Within PBEsol ΔSCF on r2SCAN+rVV10 geometries, a Sn atom (in C3H10NOSn; bonded to O, C and N, and to 2 O of the surface) of the adsorbed product of the step O-SnMe(NMe2)2* + H2O → O-SnMe(NMe2)(OH)* + HNMe2 (earlier: SnMe(NMe2)3 binds at O-H and loses NMe2 as HNMe2) on hydroxylated (0001) slab of wurtzite ZnO (bridging OH: 5.6 nm⁻²) (adsorbate coverage of 0.92 per nm²) (remark: not checked against measurements; the slab has an unscreened polarization field; the product may have lower forms) is found to have a core-level Sn 3d5/2 binding-energy shift (relative to Sn bonded to 3 N and C in gaseous SnMe(NMe2)3) of -2.02 eV.
Within RPBE ΔSCF on r2SCAN+rVV10 geometries, a Sn atom (bonded to 4 N, and to Si and Ni of the surface) of intact adsorbed Sn(NMe2)4 on bare NiSi (010) substrate (Pnma axes, b < a, c) (adsorbate coverage of 0.44 per nm²) (remark: not checked against measurements; the thin slab distorts; the surface is metastable, as it has a lower form; at best metastable, as a reacted form is lower) is found to have a core-level Sn 3d5/2 binding-energy shift (relative to Sn bonded to 4 N in gaseous Sn(NMe2)4, after adding the adsorbate-free surface's work function) of -1.65 eV.
A Sn atom (in C6H18N3Sn; bonded to 3 N, and to O of the surface) of the adsorbed product of the step O-H* + Sn(NMe2)4 → O-Sn(NMe2)3* + HNMe2 on hydroxylated bixbyite In2O3(111), with 3.4 bridging OH per nm² (coverage 0.56 per nm²) was studied in HSE06 ΔSCF on r2SCAN+rVV10 geometries (remark: not checked against measurements; the product may have lower forms), where its core-level Sn 3d5/2 binding-energy shift (relative to Sn bonded to 4 N in gaseous Sn(NMe2)4) equals -0.45 eV.